Computed values

## AlBNP (P3m1)
PBE results
hole mass (harmonic mean over directions): 0.396 m_e